1. Ni7Ti9O24 [R3]: r²SCAN K$_0$ 203 GPa
2. monoclinic Ga2S3 [Cc]: r²SCAN+rVV10 mass per unit volume 3.65 g/cm3, energy relative to competing phases -36 meV atom⁻¹, E$_{coh}$ per atom 3.87 eV/atom; vs experimental value: density = 3.7 g/cm³, cohesive energy = 3.92 eV per atom (heats of formation)
3. monoclinic BeSi$_4$O$_9$ [C2, #5]: HSE enthalpy of formation -2.90 eV/atom
4. rhombohedral Ba$_3$P$_2$Te$_6$ [R$\bar{3}$c, #167]: r²SCAN G-modulus 5 GPa, Young's modulus (Y) 14 GPa
5. tetragonal YNiIn$_2$ [I4mm, #107]: GGA-PBEsol magnetization M 0.00 Bohr magnetons per atom
6. tetragonal Ni$_3$Al$_2$Ge [P4/mmm, #123], (110) face, no spin: r²SCAN electron work function 4.74 eV
7. orthorhombic TiWO$_4$ [Cmmm, #65], (010) face, on: anion: r²SCAN+U energy of adsorption E$_{ad}$ of H bound to an anion -0.07 eV
8. orthorhombic Pt$_5$Ga$_3$ [Cmmm, #65], (100) face: r²SCAN electron work function 4.54 eV